DFT results

transition-state theory on ωB97M-V//r2SCAN+rVV10 predicts that the reaction O-Hf(C5H5)(NMe2)2* + O3 → O-Hf(NMe2)2(C5H5O3)* (oxidant's insertion; following O-H* + HfCp(NMe2)3 → O-Hf(C5H5)(NMe2)2* + HNMe2; the grafted Hf is bonded to two O of the surface) on hydroxylated monoclinic HfO2(-111), with 2.3 terminal OH and 2.3 bridging OH per nm² (1.31 nm² cell) (remark: not checked against measurements; a barrierless path may exist; its electronic state is in doubt; one determinant describes ozone poorly) has a log10 of the rate of crossing the barrier in s⁻¹ (from the gas at 1 Torr, per free site, 100 °C) of -6.3, a log10 of the rate of crossing the barrier in s⁻¹ (from the gas at 1 Torr, per free site, 200 °C) of -4.6, a log10 of the rate of crossing the barrier in s⁻¹ (from the gas at 1 Torr, per free site, 300 °C) of -3.5 and a log10 of the rate of crossing the barrier in s⁻¹ (from the gas at 1 Torr, per free site, 400 °C) of -2.7. transition-state theory on HSE06-D3(BJ)//r2SCAN+rVV10 with a ωB97M-V cluster correction gives the etch step (*O)SiF3 + HCl(g) → *OH + SiClF3(g) (HCl breaking the last Si-O back bond; once the site has reacted with 1 HF) on F/SiO2(0001) (α-quartz, F coverage 9.7 nm⁻²) (cell area 1.44 nm²) (remark: r2SCAN+rVV10 missed its lab check on barriers; a higher saddle may lie on the way) a log10 of the rate of crossing the barrier in s⁻¹ (from the gas at 1 Torr, per free site, 25 °C) of -24.9, a log10 of the rate of crossing the barrier in s⁻¹ (from the gas at 1 Torr, per free site, 250 °C) of -13.5, a log10 of the rate of crossing the barrier in s⁻¹ (from the gas at 1 Torr, per free site, 600 °C) of -7.3, a log10 of the rate constant of crossing the barrier in s⁻¹ (from the adsorbed state, 25 °C) of -18.9 and a log10 of the rate constant of crossing the barrier in s⁻¹ (from the adsorbed state, 250 °C) of -6.4. transition-state theory on rev-vdW-DF2//r2SCAN+rVV10 predicts that the etch step F2(g) → F (on a further Ge) + F (on a further Si), with the surface's Ge-Si parted (the first reaction of F2 near the Si-Ge back bond of (*Ge)SiF3; once the site has reacted with 2 F2) on (100)-(2×1) Si0.5Ge0.5 with one F on each dimer atom (at a site where one Ge atom starts bonded to Si at 2.36, Ge at 2.43, Ge at 2.44, Ge at 2.45 Å, 1.22 nm² cell) (remark: r2SCAN+rVV10 missed its lab check on barriers; another bond may react more easily; one random arrangement of the alloy; the saddle may be that of another motion) has a log10 of the rate of crossing the barrier in s⁻¹ (from the gas at 1 Torr, per free site, 25 °C) of 2.9, a log10 of the rate of crossing the barrier in s⁻¹ (from the gas at 1 Torr, per free site, 250 °C) of 3.1 and a log10 of the rate of crossing the barrier in s⁻¹ (from the gas at 1 Torr, per free site, 600 °C) of 3.3. transition-state theory on rev-vdW-DF2//r2SCAN+rVV10 predicts that the reaction Si2H6(g) → Si2H5* + H* (dissociative adsorption) at the two atoms of one dimer (bare Si and bare Si) on clean Si(001)-(2×1) with one Ga atom in the nearest equivalent top-layer site not bonded to the reaction site (2.36 nm² supercell) (remark: r2SCAN+rVV10 missed its lab check on barriers) has a log10 of the rate of crossing the barrier in s⁻¹ (from the gas at 1 Torr, per free site, 400 °C) of 2.9, a log10 of the rate of crossing the barrier in s⁻¹ (from the gas at 1 Torr, per free site, 600 °C) of 2.5, a log10 of the rate of crossing the barrier in s⁻¹ (from the gas at 1 Torr, per free site, 800 °C) of 2.3, a log10 of the rate of crossing the barrier in s⁻¹ (from the gas at 1 Torr, per free site, 1000 °C) of 2.2, a log10 of the rate constant of crossing the barrier in s⁻¹ (from the adsorbed state, 400 °C) of 9.7 and a log10 of the rate constant of crossing the barrier in s⁻¹ (from the adsorbed state, 600 °C) of 10.1. transition-state theory on r2SCAN+rVV10 gives the etch step (*Si)2(*SiCl)SiCl + CF2(g) → (*Si)(*SiCl)SiCl-CF2-*Si (CF2 inserting into the Si-Si back bond) on Si(100)-(2×1):Cl with one Cl per dimer atom (cell area 1.18 nm²) (remark: this method missed its lab check on barriers) a log10 of the rate of crossing the barrier in s⁻¹ (from the gas at 1 Torr, per free site, 25 °C) of -3.5, a log10 of the rate of crossing the barrier in s⁻¹ (from the gas at 1 Torr, per free site, 250 °C) of -1.8, a log10 of the rate of crossing the barrier in s⁻¹ (from the gas at 1 Torr, per free site, 600 °C) of -0.7 and a log10 of the rate constant of crossing the barrier in s⁻¹ (from the adsorbed state, 25 °C) of 4.8. transition-state theory on ωB97M-V//r2SCAN+rVV10 predicts that the reaction AlCl3(g) + H* → AlCl2* + HCl(g) (exchange with a surface group; the molecule's Cl atom bonds to the surface group's H atom, and the rest of the molecule stays on the surface) at a surface Ga atom on H-covered GaN(0001) (H on three top atoms in four, 1.05 nm² cell) (remark: not checked against measurements; the products lie above the transition state) has a log10 of the rate of crossing the barrier in s⁻¹ (from the gas at 1 Torr, per free site, 700 °C) of 2.9, a log10 of the rate of crossing the barrier in s⁻¹ (from the gas at 1 Torr, per free site, 900 °C) of 2.6, a log10 of the rate of crossing the barrier in s⁻¹ (from the gas at 1 Torr, per free site, 1100 °C) of 2.4, a log10 of the rate constant of crossing the barrier in s⁻¹ (from an intermediate, 700 °C) of 5.1, a log10 of the rate constant of crossing the barrier in s⁻¹ (from an intermediate, 900 °C) of 6.4 and a log10 of the rate constant of crossing the barrier in s⁻¹ (from an intermediate, 1100 °C) of 7.4. transition-state theory on RPBE//r2SCAN+rVV10 predicts that the etch step (*Ge)3GeCl + MeOH(g) → (*Ge)3Ge(OCH3) + HCl(g) (MeOH replacing Cl) on Ge(111) surface with each topmost Ge atom bonded to one Cl atom (cell area 1.25 nm²) (remark: r2SCAN+rVV10 missed its lab check on barriers) has a log10 of the rate of crossing the barrier in s⁻¹ (from the gas at 1 Torr, per free site, 25 °C) of -34.4, a log10 of the rate of crossing the barrier in s⁻¹ (from the gas at 1 Torr, per free site, 250 °C) of -19.5 and a log10 of the rate of crossing the barrier in s⁻¹ (from the gas at 1 Torr, per free site, 600 °C) of -11.4. transition-state theory on HSE06-D3(BJ)//r2SCAN+rVV10 gives the etch step (*C)3SiF + HF(g) → (*C)2SiF2 + *CH (HF breaking the Si-C back bond) on F-terminated 4H-SiC(0001) (one F per surface Si atom) (cell area 0.98 nm²) (remark: r2SCAN+rVV10 missed its lab check on barriers; on the hexagonally stacked one of this polytype's two terraces) a log10 of the rate of crossing the barrier in s⁻¹ (from the gas at 1 Torr, per free site, 25 °C) of -42.2, a log10 of the rate of crossing the barrier in s⁻¹ (from the gas at 1 Torr, per free site, 250 °C) of -23.1 and a log10 of the rate of crossing the barrier in s⁻¹ (from the gas at 1 Torr, per free site, 600 °C) of -12.9. transition-state theory on RPBE//r2SCAN+rVV10 predicts that the etch step HF(g) → F (on 1 W) + H (on 1 O) (HF splitting its H-F bond, starting over W and O) on W(110), with half a layer of O in threefold hollows (2×1) (1.13 nm² cell) (remark: not checked against measurements) has a log10 of the rate of crossing the barrier in s⁻¹ (from the gas at 1 Torr, per free site, 600 °C) of 2.1. transition-state theory on ωB97M-V//r2SCAN+rVV10 predicts that the etch step (*N)Si(OH)3 + HCOOH(g) → *NH + Si(OCHO)(OH)3(g) (HCOOH breaking the last Si-N back bond; once the site has reacted with 2 H2O) on β-Si3N4(0001) with surface densities of 6.0 NH2/nm² and 6.0 NH/nm² (1.50 nm² supercell) (remark: r2SCAN+rVV10 missed its lab check on barriers) has a log10 of the rate of crossing the barrier in s⁻¹ (from the gas at 1 Torr, per free site, 250 °C) of -8.3, a log10 of the rate of crossing the barrier in s⁻¹ (from the gas at 1 Torr, per free site, 600 °C) of -4.9, a log10 of the rate constant of crossing the barrier in s⁻¹ (from the adsorbed state, 25 °C) of -15.6, a log10 of the rate constant of crossing the barrier in s⁻¹ (from the adsorbed state, 250 °C) of -3.7 and a log10 of the rate constant of crossing the barrier in s⁻¹ (from the adsorbed state, 600 °C) of 2.6. transition-state theory on RPBE//r2SCAN+rVV10 gives the ligand transfer F* + AlCl(CH3)2 → CH3* + AlFCl(CH3), which hands CH3 to a top La atom (originally bonded to 9 F) on LaF3(0001) (1.33 nm² supercell) (remark: r2SCAN+rVV10 missed its lab check on barriers; a higher saddle may lie on the way; a lower path may exist; the products lie above the transition state) a log10 of the rate of crossing the barrier in s⁻¹ (from the gas at 1 Torr, per free site, 350 °C) of -14.6, a log10 of the rate constant of crossing the barrier in s⁻¹ (from the adsorbed state, 150 °C) of -14.9, a log10 of the rate constant of crossing the barrier in s⁻¹ (from the adsorbed state, 250 °C) of -9.7 and a log10 of the rate constant of crossing the barrier in s⁻¹ (from the adsorbed state, 350 °C) of -6.3. transition-state theory on ωB97M-V//r2SCAN+rVV10 predicts that the etch step *Ni + *OH + HBr(g) → *Ni-Br + H2O(g) (HBr turning OH into H2O; once the site has reacted with 1 HBr) on bare NiO(100) (1.38 nm² cell) (remark: not checked against measurements; a barrierless path may exist; no Hubbard U) has a log10 of the rate of crossing the barrier in s⁻¹ (from the gas at 1 Torr, per free site, 25 °C) of -2.6, a log10 of the rate of crossing the barrier in s⁻¹ (from the gas at 1 Torr, per free site, 250 °C) of -0.3, a log10 of the rate of crossing the barrier in s⁻¹ (from the gas at 1 Torr, per free site, 600 °C) of 1.1, a log10 of the rate constant of crossing the barrier in s⁻¹ (from the adsorbed state, 25 °C) of -1.8, a log10 of the rate constant of crossing the barrier in s⁻¹ (from the adsorbed state, 250 °C) of 4.6 and a log10 of the rate constant of crossing the barrier in s⁻¹ (from the adsorbed state, 600 °C) of 8.0. transition-state theory on r2SCAN+rVV10 gives the reaction O-HfCl3* + H2O → O-HfCl2(OH)* + HCl (co-reactant's ligand exchange; following O-H* + HfCl4 → O-HfCl3* + HCl; the grafted Hf is bonded to one O and two OH of the surface) on hydroxylated alpha-Al2O3 (0001) surface with 15.3 bridging OH groups per square nanometre (1.37 nm² supercell) (remark: this method missed its lab check on barriers; the products lie above the transition state) a log10 of the rate of crossing the barrier in s⁻¹ (from the gas at 1 Torr, per free site, 100 °C) of 4.1, a log10 of the rate of crossing the barrier in s⁻¹ (from the gas at 1 Torr, per free site, 200 °C) of 3.9, a log10 of the rate of crossing the barrier in s⁻¹ (from the gas at 1 Torr, per free site, 300 °C) of 3.8, a log10 of the rate of crossing the barrier in s⁻¹ (from the gas at 1 Torr, per free site, 400 °C) of 3.8, a log10 of the rate constant of crossing the barrier in s⁻¹ (from the adsorbed state, 100 °C) of 4.8 and a log10 of the rate constant of crossing the barrier in s⁻¹ (from the adsorbed state, 200 °C) of 6.7.